* chalcopyrite AgAlS2 (I-42d): the study of doping limits (r2SCAN, against HSE06's band edges) n-type pinning energy below the CBM 1.13 eV, VBM-referenced Fermi energy at the hole-doping limit -0.04 eV, larger of the n-type and p-type doping limits 1.13 eV
* Ac₂SnTe(001) (I4₁/amd): r2SCAN+rVV10 E_vac − EF 3.43 eV
* Al₂MgN₄Si(102) (I4̄2m): r2SCAN surface energy γ 2.41 J/m²
* CaMgO₆Ti₂ (R3): r2SCAN+U formation energy from the elements -3.30 eV atom⁻¹